## HgNa2Ge (space group P6_3/mmc)
r2SCAN+rVV10 results
cell volume per atom: 23.1 A^3/atom

## zinc-blende CdSe (space group F-43m)
DFT-HSE06 results
calculated E_gap: 1.52 eV
measured: band gap = 1.68 eV (zincblende, 298 K)

## ScZn3AgSe5 (space group P3m1)
r2SCAN+rVV10 results
cell volume per atom: 22.1 A^3/atom

## K2MgMn2P2F2 (space group I4/mmm)
r2SCANh results
Eg (r2SCANh): 2.02 eV
difference between the direct and fundamental band gaps (r2SCANh): 0.00 eV

## OsTh2Te (space group P6_3/mmc)
r2SCAN+rVV10 results
bulk modulus B: 93 GPa

## AlRh2Mn4Ge (space group I4mm)
DFT-r2SCAN results
ρ_calc: 7.76 g/cm³
energy relative to competing phases: 105 meV per atom
atomisation energy per atom: 4.32 eV atom⁻¹
total density of states (TDOS) at EF: 0.44 per eV per atom

## AlCr2LiSi2 (space group P4mm)
DFT-r2SCAN results
maximum atomic magnetic moment μ_max: 2.46 μB
magnetization: 0.00 T
abs(P(EF)): 0.00 %
energy advantage of parallel spin alignment over the best alternative arrangement: -140 meV per magnetic atom

## Sn2MoNb (space group P2_1)
DFT-r2SCAN results
ρ_calc: 9.16 g/cm³
energy relative to competing phases: 174 meV per atom
atomisation energy per atom: 4.57 eV atom⁻¹
total density of states (TDOS) at EF: 0.54 per eV per atom

## Ti5K2Te8 (space group Pm)
DFT-r2SCAN results
energy relative to competing phases: 48 meV per atom
total density of states (TDOS) at EF: 0.29 per eV per atom

## GaZnCr4C2 (space group P6_3/mmc)
DFT-r2SCAN results
cell volume per atom: 12.0 A^3/atom

## Ga2Fe4O9 (space group P-3c1)
DFT-HSE06 results
calculated E_gap: 3.29 eV

## Rh5FeLi4O11 (space group P6_3/mmc)
r2SCAN+U results
remark: the magnetic order is undecided
magnetic moment per atom: 0.00 μ_B/atom

## NiB8 (space group C2/m)
DFT-r2SCAN results
E_form: 0.04 eV atom⁻¹

## AlCrV (space group P-3m1)
DFT-r2SCAN results
ρ_calc: 5.06 g/cm³
atomisation energy per atom: 4.12 eV atom⁻¹
total density of states (TDOS) at EF: 0.34 per eV per atom

## Ti5O8 (space group Cmc2_1)
r2SCAN+U results
E_form: -3.18 eV atom⁻¹

## K2NaMg4Ga4NH2O2F24 (space group P1)
DFT-r2SCAN results
magnetic moment per atom: 0.00 μ_B/atom

## PtNiCo6 (space group Fm-3m)
DFT-r2SCAN results
maximum atomic magnetic moment μ_max: 2.06 μB
magnetization: 1.61 T
abs(P(EF)): 61 %
energy advantage of parallel spin alignment over the best alternative arrangement: 133.5 meV per magnetic atom

## TiMo2Te4 (space group P-1)
r2SCAN+rVV10 results
ρ_calc: 7.58 g/cm³
atomisation energy per atom: 4.21 eV atom⁻¹

## InS (space group R-3m)
r2SCAN+rVV10 results
magnetic moment per atom: 0.00 μ_B/atom

## CrAg2Si (space group P4/nmm)
DFT-r2SCAN results
cell volume per atom: 14.7 A^3/atom

## TcOs3In4O14 (space group R-3m)
DFT-r2SCAN results
cell volume per atom: 11.5 A^3/atom

## MoGd2O5 (space group C2/m)
DFT-r2SCAN results
remark: the magnetic order is undecided
maximum atomic magnetic moment μ_max: 6.88 μB

## Ni3RuSb3 (space group Cmcm)
r2SCAN+rVV10 results
remark: the magnetic order is undecided
maximum atomic magnetic moment μ_max: 0.60 μB
magnetization: 0.06 T
abs(P(EF)): 4 %
energy advantage of parallel spin alignment over the best alternative arrangement: 2 meV per magnetic atom

## Fe6H (space group C2/m)
DFT-r2SCAN results
magnetic moment per atom: 2.26 μ_B/atom

## SnAl2ZnO5 (space group Pca2_1)
r2SCAN+rVV10 results
E_form: -2.53 eV atom⁻¹

## WBeB (space group Cmcm)
DFT-r2SCAN results
magnetic moment per atom: 0.00 μ_B/atom

## Mn3Nb2Te (space group C2)
DFT-r2SCAN results
maximum atomic magnetic moment μ_max: 3.14 μB
magnetization: 0.00 T
abs(P(EF)): 0.00 %
energy advantage of parallel spin alignment over the best alternative arrangement: -98 meV per magnetic atom

## La3B2 (space group P4/mbm)
DFT-r2SCAN results
magnetic moment per atom: 0.00 μ_B/atom

## NiMgLaN3 (space group I4mm)
DFT-r2SCAN results
cell volume per atom: 17.9 A^3/atom

## Ge3MoN4 (space group R3m)
DFT-r2SCAN results
magnetic moment per atom: 0.00 μ_B/atom

## ZrHf2FeN5 (space group Cm)
DFT-r2SCAN results
cell volume per atom: 11.8 A^3/atom

## KCu2O2 (space group Cmcm)
r2SCAN+U results
E_form: -1.02 eV atom⁻¹